When B on Si's site next to interstitial Cr in diamond cubic Si (Fd-3m) (charge 0, spin 5/2, about C3v symmetry, nucleus: Si with 1 B at 2.07 Å and 3 Si at 2.39 Å, 4.31 Å from the atom with the most spin) is calculated with r²SCAN on HSE06 geometries (remark: the isotropic part lacks core polarization), the ²⁹Si Fermi contact term is -4.57 MHz and the anisotropic ²⁹Si hyperfine constant b (A∥ = a + 2b) is -0.12 MHz.